DFT results

Formula & Symmetry & System & Theory & Remark & Result & lab value \\
\hline
niobium silver germanide NbAgGe2 & P4/nmm & - & DFT-PBEsol & - & elastic modulus C33 207.8 GPa; elastic modulus C44 61.19 GPa; Poisson's ratio (Voigt–Reuss–Hill average) 0.303; longitudinal acoustic velocity (polycrystalline average) 5.128 km/s; polycrystalline transverse sound velocity 2.727 km/s; Θ_D (elastic) 357.2 K & - \\
ZnSnO3 & R32 & on the lattice of ZnPbO3 & DFT (r2SCAN) & - & elastic modulus C33 207.6 GPa; elastic modulus C44 35.82 GPa; Poisson's ratio (Voigt–Reuss–Hill average) 0.351; longitudinal acoustic velocity (polycrystalline average) 5.129 km/s; polycrystalline transverse sound velocity 2.454 km/s; Θ_D (elastic) 355.7 K & - \\
Ca-Cu-Ga-Al compound Ca2CuGa3Al4 & P-4m2 & - & DFT-PBEsol & - & elastic modulus C33 148.4 GPa; elastic modulus C44 17.73 GPa; Poisson's ratio (Voigt–Reuss–Hill average) 0.314; longitudinal acoustic velocity (polycrystalline average) 5.121 km/s; polycrystalline transverse sound velocity 2.664 km/s; Θ_D (elastic) 333.3 K & - \\
Ti-Pt-Sn compound TiPt6Sn & P4/mmm & - & DFT (r2SCAN) & - & elastic modulus C33 311.9 GPa; elastic modulus C44 85.78 GPa; Poisson's ratio (Voigt–Reuss–Hill average) 0.346; longitudinal acoustic velocity (polycrystalline average) 4.396 km/s; polycrystalline transverse sound velocity 2.132 km/s; Θ_D (elastic) 284.9 K & - \\
SiGe7 & P-4m2 & - & DFT (r2SCAN) & - & elastic modulus C33 131.6 GPa; elastic modulus C44 70.10 GPa; Poisson's ratio (Voigt–Reuss–Hill average) 0.196; H_V (empirical estimate) 8.718 GPa; longitudinal acoustic velocity (polycrystalline average) 5.544 km/s; polycrystalline transverse sound velocity 3.410 km/s & - \\
vanadium molybdenum carbide V5MoC4 & P4/m & - & DFT-PBEsol & - & elastic modulus C33 521.4 GPa; elastic modulus C44 178.4 GPa; Poisson's ratio (Voigt–Reuss–Hill average) 0.262; longitudinal acoustic velocity (polycrystalline average) 8.829 km/s; polycrystalline transverse sound velocity 5.015 km/s; Θ_D (elastic) 786.9 K & - \\
SrTeWO6 & P3 & - & DFT-PBEsol & - & elastic modulus C33 53.97 GPa; elastic modulus C44 34.36 GPa; Poisson's ratio (Voigt–Reuss–Hill average) 0.296; longitudinal acoustic velocity (polycrystalline average) 4.009 km/s; polycrystalline transverse sound velocity 2.158 km/s; Θ_D (elastic) 290.8 K & - \\
CuScSeTe & R3m & - & DFT (r2SCAN) & - & elastic modulus C33 65.83 GPa; elastic modulus C44 5.29 GPa; Poisson's ratio (Voigt–Reuss–Hill average) 0.412 & - \\
niobium oxide Nb5O2 & I4/mmm & - & r²SCAN+D3(BJ) & - & elastic modulus C33 402.7 GPa; elastic modulus C44 48.71 GPa; Poisson's ratio (Voigt–Reuss–Hill average) 0.351 & - \\
NiGe2SeTe2 & I4/mmm & - & DFT-PBEsol & not the ground state; doubtful & elastic modulus C33 188.0 GPa; elastic modulus C44 23.38 GPa; Poisson's ratio (Voigt–Reuss–Hill average) 0.255; longitudinal acoustic velocity (polycrystalline average) 4.121 km/s; polycrystalline transverse sound velocity 2.364 km/s; Θ_D (elastic) 280.4 K & - \\
RbLiHgTe2 & I-4m2 & on the lattice of CsLiHgTe2 & AM05 & - & elastic modulus C33 26.78 GPa; elastic modulus C44 4.96 GPa; Poisson's ratio (Voigt–Reuss–Hill average) 0.294; longitudinal acoustic velocity (polycrystalline average) 2.195 km/s; polycrystalline transverse sound velocity 1.185 km/s; Θ_D (elastic) 122.4 K & - \\
C2 N2 Nb3 W1 & P3m1 & - & DFT (r2SCAN) & - & elastic modulus C33 827.4 GPa; elastic modulus C44 179.6 GPa; Poisson's ratio (Voigt–Reuss–Hill average) 0.238; longitudinal acoustic velocity (polycrystalline average) 7.859 km/s; polycrystalline transverse sound velocity 4.607 km/s; Θ_D (elastic) 685.2 K & - \\
molybdenum chromium titanium nitride Mo2CrTiN4 & P-3m1 & - & DFT (r2SCAN) & - & elastic modulus C33 758.5 GPa; elastic modulus C44 223.7 GPa; Poisson's ratio (Voigt–Reuss–Hill average) 0.236; longitudinal acoustic velocity (polycrystalline average) 9.134 km/s; polycrystalline transverse sound velocity 5.366 km/s; Θ_D (elastic) 837.6 K & - \\
ordered Zr0.2Ti0.8Te2 & P-3m1 & - & r²SCAN+D3(BJ) & - & elastic modulus C33 41.48 GPa; elastic modulus C44 17.03 GPa; Poisson's ratio (Voigt–Reuss–Hill average) 0.220 & - \\
AlB2-type tantalum diboride & P6/mmm & - & DFT (r2SCAN) & - & elastic modulus C33 460.6 GPa; elastic modulus C44 210.3 GPa; Poisson's ratio (Voigt–Reuss–Hill average) 0.236; longitudinal acoustic velocity (polycrystalline average) 6.916 km/s; polycrystalline transverse sound velocity 4.066 km/s; Θ_D (elastic) 641.7 K & Debye temperature = 545 K \\
Sc4AgNi2Cd & R-3m & on the lattice of Sc4AgNi2Zn & DFT (r2SCAN) & - & elastic modulus C33 170.9 GPa; elastic modulus C44 33.83 GPa; Poisson's ratio (Voigt–Reuss–Hill average) 0.362; longitudinal acoustic velocity (polycrystalline average) 5.173 km/s; polycrystalline transverse sound velocity 2.402 km/s; Θ_D (elastic) 310.9 K & - \\
Rh-Ru-Pt compound RhRu6Pt & P-6m2 & - & DFT (r2SCAN) & - & elastic modulus C33 638.6 GPa; elastic modulus C44 130.6 GPa; Poisson's ratio (Voigt–Reuss–Hill average) 0.282; longitudinal acoustic velocity (polycrystalline average) 6.323 km/s; polycrystalline transverse sound velocity 3.482 km/s; Θ_D (elastic) 482.7 K & - \\
Sb2 Sc3 Te1 & P-3m1 & on the lattice of Y3Sb2Te & DFT (r2SCAN) & - & elastic modulus C33 68.75 GPa; elastic modulus C44 25.40 GPa; Poisson's ratio (Voigt–Reuss–Hill average) 0.184; longitudinal acoustic velocity (polycrystalline average) 3.816 km/s; polycrystalline transverse sound velocity 2.374 km/s; Θ_D (elastic) 251.2 K & - \\
bismuth cesium selenide BiCsSe2 & R-3m & - & DFT-PBEsol & - & elastic modulus C33 63.34 GPa; elastic modulus C44 23.19 GPa; Poisson's ratio (Voigt–Reuss–Hill average) 0.268; longitudinal acoustic velocity (polycrystalline average) 3.101 km/s; polycrystalline transverse sound velocity 1.746 km/s; Θ_D (elastic) 180.3 K & - \\
Sr-Cu compound SrCu & P6_3/mmc & - & DFT-PBEsol & - & elastic modulus C33 37.07 GPa; elastic modulus C44 7.70 GPa; Poisson's ratio (Voigt–Reuss–Hill average) 0.292; longitudinal acoustic velocity (polycrystalline average) 3.208 km/s; polycrystalline transverse sound velocity 1.738 km/s; Θ_D (elastic) 186.3 K & - \\
Ru-Cu compound Ru2Cu3 & R-3m & - & DFT-PBEsol & - & elastic modulus C33 350.2 GPa; elastic modulus C44 74.44 GPa; Poisson's ratio (Voigt–Reuss–Hill average) 0.314; longitudinal acoustic velocity (polycrystalline average) 5.660 km/s; polycrystalline transverse sound velocity 2.949 km/s; Θ_D (elastic) 424.1 K & - \\
Pt-Li compound Pt5Li & P4/mmm & - & DFT (r2SCAN) & - & elastic modulus C33 120.0 GPa; elastic modulus C44 66.03 GPa; Poisson's ratio (Voigt–Reuss–Hill average) 0.318; longitudinal acoustic velocity (polycrystalline average) 3.397 km/s; polycrystalline transverse sound velocity 1.756 km/s; Θ_D (elastic) 238.9 K & - \\
lithium barium silver phosphide LiBa2AgP2 & P-6m2 & - & AM05 & - & elastic modulus C33 72.85 GPa; elastic modulus C44 31.62 GPa; Poisson's ratio (Voigt–Reuss–Hill average) 0.222; longitudinal acoustic velocity (polycrystalline average) 4.322 km/s; polycrystalline transverse sound velocity 2.584 km/s; Θ_D (elastic) 291.1 K & - \\
Mg1 O6 Sc2 Si1 & R-3 & - & DFT (LDA) & - & elastic modulus C33 259.8 GPa; elastic modulus C44 82.80 GPa; Poisson's ratio (Voigt–Reuss–Hill average) 0.252; longitudinal acoustic velocity (polycrystalline average) 8.352 km/s; polycrystalline transverse sound velocity 4.809 km/s; Θ_D (elastic) 749.5 K & - \\